First-principles data

cubic perovskite SrIrO3 (Pm-3m)
functional: r2SCAN, from the optical spectrum
plasma energy of the free electrons: 3.38 eV

B1 C1 Ti2 (P-3m1)
functional: r2SCAN, fully quasi-harmonic
mean linear thermal expansion at 300 K in the full quasi-harmonic approximation by r2SCAN: 5.0 10⁻⁶/K

Si1 Te1 Ti1 (P4/nmm)
functional: rev-vdW-DF2
density: 5.70 g/cm³
energy above competing phases: 3 meV/atom
states at Fermi level: 0.30 per eV per atom

As4 Ba1 K1 Ru4 (Cmmm)
functional: r2SCAN meta-GGA
density: 6.81 g/cm³
energy above competing phases: -5 meV/atom
cohesive energy: 4.62 eV/atom
states at Fermi level: 0.43 per eV per atom

C15 CaPd2 (Fd-3m)
functional: r2SCAN, for the best-conducting or the mean polarisation
energy of the lowest plasmon for the best-conducting or the mean polarisation: 8.83 eV

CsPd6B2 (P-31m)
functional: r2SCAN meta-GGA
volume: 20.7 Å³ per atom

K2 Li2 Se4 Ti1 (P2/c)
functional: r2SCAN meta-GGA
density: 3.20 g/cm³
energy above competing phases: -21 meV/atom
cohesive energy: 3.65 eV/atom

LiCuTi2O3 (P4/mmm), wavelength: 633, thickness: 10
functional: r2SCAN meta-GGA
contrast of the reflectance between polarisations at 633 nm: 0 points

Ca2GeSbBr5 (P3m1)
functional: r2SCAN+rVV10
net magnetic moment: 0.00 μB per atom

Be1 Si1 Zn1 (F-43m)
functional: r2SCAN meta-GGA
volume: 14.5 Å³ per atom

Al2 Ca1 Te4 (I-4)
functional: r2SCAN+rVV10
net magnetic moment: 0.00 μB per atom

Br1 I6 Li1 Zn1 (P1)
functional: r2SCAN, of the electrons alone
refractive index: 2.162

Br2 I1 Rb2 Tl1 (P-3m1)
functional: GGA-PBEsol
density: 5.27 g/cm³

Al2 K2 O7 Sb2 (P-3m1)
functional: HSE06 hybrid DFT
computed least direct gap: 4.77 eV

Al7 C1 Ti2 (R-3m), wavelength: 633, thickness: 10
functional: PBEsol, for the best-conducting or the mean polarisation
energy of the lowest plasmon for the best-conducting or the mean polarisation: 15.79 eV

Ba1 Te4 Th1 (Cmcm)
functional: r2SCAN+rVV10, for the best-conducting or the mean polarisation
photon energy at which transitions between bands give an ε2 of 1 for the best-conducting or the mean polarisation: 0.70 eV
energy of the lowest plasmon for the best-conducting or the mean polarisation: 12.84 eV